First-principles data

Crystal  Theory  Remark  ε_s
amorphous HfO2–La2O3 (89.5 mol% HfO2, 10.5 mol% La2O3)  DFT (r2SCAN)  a learned potential made the glass  20.578
amorphous Si39Ca37B24 oxide  DFT (r2SCAN)  a learned potential made the glass  7.490
amorphous ZnO–In2O3–HfO2–GeO2 (46.5 mol% ZnO, 16.3 mol% In2O3, 20.9 mol% HfO2, 16.3 mol% GeO2)  DFT (r2SCAN)  a learned potential made the glass  15.124
amorphous Sn8Se92 (at.%)  DFT (r2SCAN)  a learned potential made the glass  9.144
amorphous Al75B25 oxide  DFT (r2SCAN)  a learned potential made the glass  6.708
amorphous As13P9Se78 (at.%)  DFT (r2SCAN)  a learned potential made the glass  9.575
amorphous Al2O3–Sc2O3 (73 mol% Al2O3, 27 mol% Sc2O3)  DFT (r2SCAN)  a learned potential made the glass  11.444
amorphous TiO2–Nb2O5 (75.8 mol% TiO2, 24.2 mol% Nb2O5)  DFT (r2SCAN)  a learned potential made the glass  28.578
amorphous Si0.74Ba0.26O0.65N0.73  DFT (r2SCAN)  a learned potential made the glass  10.998
amorphous In53Sn27Zn20 oxide  DFT (r2SCAN)  a learned potential made the glass  14.844
amorphous Hf59La30Si11 oxide  DFT (r2SCAN)  a learned potential made the glass  17.920
amorphous ZnO–SiO2–SnO2–In2O3 (56.4 mol% ZnO, 21.3 mol% SiO2, 16 mol% SnO2, 6.4 mol% In2O3)  DFT (r2SCAN)  a learned potential made the glass  11.741
amorphous Si62B31Al7 oxide  DFT (r2SCAN)  a learned potential made the glass  3.806
amorphous Ge44Te21Se35 (at.%)  DFT (r2SCAN)  a learned potential made the glass  21.252
amorphous Hf75Mg25 oxide  DFT (r2SCAN)  a learned potential made the glass  17.771
amorphous SiO2–Y2O3 (75.8 mol% SiO2, 24.2 mol% Y2O3)  DFT (r2SCAN)  a learned potential made the glass  8.800
amorphous In60Mg29Ga11 oxide  DFT (r2SCAN)  a learned potential made the glass  14.548
amorphous Ge43Si21S36  DFT (r2SCAN)  a learned potential made the glass  13.935
amorphous HfO2–La2O3–SrO–Al2O3 (40 mol% HfO2, 15.5 mol% La2O3, 31 mol% SrO, 13.5 mol% Al2O3)  DFT (r2SCAN)  a learned potential made the glass  16.440
amorphous TiO2–Al2O3–ZrO2 (46.4 mol% TiO2, 19 mol% Al2O3, 34.5 mol% ZrO2)  DFT (r2SCAN)  a learned potential made the glass  19.637
amorphous Hf75Al19Si6 oxide  DFT (r2SCAN)  a learned potential made the glass  15.768
amorphous Al2O3–Nb2O5 (94 mol% Al2O3, 6 mol% Nb2O5)  DFT (r2SCAN)  a learned potential made the glass  8.957
amorphous Al2O3–TiO2–TeO2 (14.9 mol% Al2O3, 9.2 mol% TiO2, 75.9 mol% TeO2)  DFT (r2SCAN)  a learned potential made the glass  14.477
amorphous SiO2–ZrO2–GeO2–Al2O3 (58.6 mol% SiO2, 23 mol% ZrO2, 13.6 mol% GeO2, 4.7 mol% Al2O3)  DFT (r2SCAN)  a learned potential made the glass  6.604
amorphous Ta2O5–WO3 (56.2 mol% Ta2O5, 43.8 mol% WO3)  DFT (r2SCAN)  a learned potential made the glass  16.977
amorphous Si76H24 at 2.129 g/cm³  DFT (r2SCAN)  a learned potential made the glass  13.012
amorphous Al2O3-Y2O3 (molar ratio 86:14)  DFT (r2SCAN)  a learned potential made the glass  9.134
amorphous Nb2O5–ZrO2–La2O3 (61.2 mol% Nb2O5, 34.7 mol% ZrO2, 4.1 mol% La2O3)  DFT (r2SCAN)  a learned potential made the glass  20.736
amorphous B60H34Si6 (density 1.976 g/cm³)  DFT (r2SCAN)  a learned potential made the glass  9.579
amorphous Al0.8Ca0.2O0.69N0.48  DFT (r2SCAN)  a learned potential made the glass  10.615
amorphous Ge15Te17S68 (at.%)  DFT (r2SCAN)  a learned potential made the glass  8.095
amorphous SiO2–SrO–CaO (59 mol% SiO2, 23 mol% SrO, 18 mol% CaO)  DFT (r2SCAN)  a learned potential made the glass  7.932